Computed values

With DFT-r2SCAN, we obtain for BeFPSr (space group #129) a hole mass (in the ab plane) of 0.36 m_e.
With r2SCAN+U+rVV10, we obtain for Mn3In4Cl10 (space group I4/mmm) a hole mass (in the ab plane) of 1.9 m_e.
With DFT-r2SCAN, we obtain for AgF₈HgNa₂ (space group #2) a hole mass (at 3° from [1−10]) of 9.2 m_e and a hole mass (at 13° from [11−1]) of 32 m_e.
Calculations on GaPSe₄ (space group #20) with r2SCAN+rVV10 yield a hole mass (along a) of 0.51 m_e, a hole mass (along b) of 0.70 m_e and a hole mass (along c) of 0.78 m_e.
Calculations on Th(SO4)(TeO3) (space group P21/c) with DFT-r2SCAN yield a hole mass (at 13° from [101]) of 3.2 m_e, a hole mass (along [10−1]) of 5.2 m_e and a hole mass (along b) of 8.8 m_e.
Calculations on Fr₂P₃ (space group #69) with r2SCAN+rVV10 yield a hole mass (along b) of 0.55 m_e, a hole mass (along c) of 0.95 m_e and a hole mass (along a) of 3.4 m_e.
Calculations on Cl₁₅MnPa₆ (space group #42) with r2SCAN+U+rVV10 yield a hole mass (along a) of 0.44 m_e.
With r2SCAN+U+rVV10, we obtain for Fe₂I₈Rb₃ (space group #1) a hole mass (along b) of 5.9 m_e and a hole mass (at 11° from the normal to the bc plane) of 38 m_e.
With r2SCAN+U, we obtain for CrMg₂O₈Ta₂ (space group #2) a hole mass (at 20° from [1−10]) of 45 m_e.
With r2SCAN+rVV10, we obtain for Ag3CuI4 (space group I-42m) a hole mass (in the ab plane) of 0.98 m_e and a hole mass (along c) of 0.97 m_e.
With DFT-r2SCAN, we obtain for Pb5ZnGa6S15 (space group Ama2) a hole mass (along a) of 1.3 m_e, a hole mass (along c) of 3.3 m_e and a hole mass (along b) of 6.7 m_e.
With r2SCAN+rVV10, we obtain for Cs₂KLuSb₂ (space group #72) a hole mass (along c) of 0.45 m_e and a hole mass (along a) of 3.0 m_e.
Calculations on K3Fe2(PO4)3 (space group C2/c) with r2SCAN+U yield a hole mass (at 6° from c) of 22 m_e.
With r2SCAN+rVV10, we obtain for Cs3Ca2InCl9 (space group P-3m1) a hole mass (in the ab plane) of 6.3 m_e and a hole mass (along c) of 36 m_e.
With r2SCAN+rVV10, we obtain for C₁₄H₇ClN₄O₅ (space group #2) a hole mass (at 3° from [011]) of 12 m_e and a hole mass (at 13° from a) of 19 m_e.
Calculations on PbIn2I2Cl2 (space group C2/m) with r2SCAN+rVV10 yield a hole mass (at 8° from the normal to the bc plane) of 0.21 m_e, a hole mass (along b) of 2.7 m_e and a hole mass (at 8° from c) of 3.0 m_e.
With r2SCAN+U+rVV10, we obtain for MnFe2I6Br2 (space group P-3) a hole mass (in the ab plane) of 1.0 m_e.
Calculations on C₆H₈CdN₆O₆ (space group #14) with r2SCAN+rVV10 yield a hole mass (at 19° from the normal to the bc plane) of 1.4 m_e and a hole mass (along b) of 4.9 m_e.
With r2SCAN+rVV10, we obtain for Ag₃Br₈CdNa₃ (space group #166) a hole mass (in the ab plane) of 2.6 m_e and a hole mass (along c) of 5.2 m_e.
With r2SCAN+rVV10, we obtain for AuAlAt4 (space group I-4) a hole mass (in the ab plane) of 1.1 m_e and a hole mass (along c) of 1.1 m_e.
With DFT-r2SCAN, we obtain for GeNaS₂ (space group #10) a hole mass (along b) of 0.36 m_e and a hole mass (along a) of 8.0 m_e.
With DFT-r2SCAN, we obtain for O₆TeW (space group #14) a hole mass (along b) of 2.7 m_e, a hole mass (at 3° from the normal to the bc plane) of 3.4 m_e and a hole mass (at 3° from c) of 4.2 m_e.
With r2SCAN+U+rVV10, we obtain for Cl₆RbTiZn (space group #5) a hole mass (along b) of 44 m_e.
Calculations on C₇H₄OBr₂ (space group #11) with r2SCAN+rVV10 yield a hole mass (at 12° from c) of 0.87 m_e, a hole mass (at 12° from the normal to the bc plane) of 1.4 m_e and a hole mass (along b) of 2.2 m_e.